When the reaction CH3* → CH3(g) (desorption of a radical) at a surface P atom on otherwise H-covered GaP(001)-2×2 (one H on each dimer, a neighbouring P bears H, 1.18 nm² cell) is calculated with RPBE//r2SCAN+rVV10 (remark: not checked against measurements), the calculated desorption energy is 2.83 eV.

We ran HSE06-D3(BJ)//r2SCAN+rVV10 on the reaction Cl* → Cl(g) (desorption of a radical) at a surface Ga atom on otherwise hydrogen-terminated GaN(0001) 2×2 surface with nitrogen adatoms (surface cell area 1.05 nm²) (remark: not checked against measurements) and found that its calculated desorption energy is 5.11 eV.

When the reaction SiH3* → SiH3(g) (desorption of a radical) at a surface Si atom at a step's edge on otherwise hydrogen-covered (000-1) face of 4H-SiC with bilayer steps (next to an H-covered Si atom, in-plane cell area 2.62 nm²) is calculated with HSE06-D3(BJ)//r2SCAN+rVV10 (remark: not checked against measurements), the calculated desorption energy is 3.35 eV.

We ran r2SCAN+rVV10 on the reaction H* → H(g) (desorption of a radical) at a surface As atom on β2 phase of the otherwise clean GaAs(001)-(2×4) surface (a neighbouring As bears nothing, the dimer is a top one, 2.55 nm² cell) (remark: not checked against measurements) and found that its calculated desorption energy is 1.80 eV.

When the reaction Cl* → Cl(g) (desorption of a radical) at a surface Al atom on otherwise H-covered AlN(0001)-2×2 with N adatoms (1.00 nm² cell) is calculated with RPBE//r2SCAN+rVV10 (remark: not checked against measurements), the calculated desorption energy is 5.02 eV.

We ran RPBE//r2SCAN+rVV10 on the reaction CH3* → CH3(g) (desorption of a radical) at a surface Ga atom on H-terminated GaN(0001) apart from the reaction site (H adatoms at 0.75 per surface atom, one of them on an adjacent Ga, 1.05 nm² cell) (remark: not checked against measurements) and found that its calculated desorption energy is 2.87 eV.

When the reaction Cl* → Cl(g) (desorption of a radical) at a surface Si atom on otherwise hydrogen-covered 4H-SiC(11-20) (next to an H-covered C atom, in-plane cell area 1.07 nm²) is calculated with ωB97M-V//r2SCAN+rVV10 (remark: not checked against measurements), the calculated desorption energy is 5.09 eV.

When the reaction CH3* → CH3(g) (desorption of a radical) at a surface In atom on H-terminated InN(0001) apart from the reaction site (H adatoms at 0.75 per surface atom, one of them on an adjacent In, 1.30 nm² cell) is calculated with HSE06-D3(BJ)//r2SCAN+rVV10 (remark: not checked against measurements), the calculated desorption energy is 2.40 eV.

We ran rev-vdW-DF2//r2SCAN+rVV10 on the reaction Ga(CH3)2* → GaCH3* + CH3(g) (desorption of a radical) at a surface As atom on otherwise unpassivated AlAs(110) surface (surface cell area 1.36 nm²) (remark: not checked against measurements; includes a rearrangement of the surface) and found that its calculated desorption energy is 2.68 eV.

We ran RPBE//r2SCAN+rVV10 on the reaction Cl* → Cl(g) (desorption of a radical) at a surface Ga atom at the trench's edge on otherwise clean GaAs(001)-β2(2×4) (a neighbouring As bears nothing, 2.55 nm² cell) (remark: not checked against measurements; a carrier lies partly on the slab's underside) and found that its calculated desorption energy is 2.45 eV.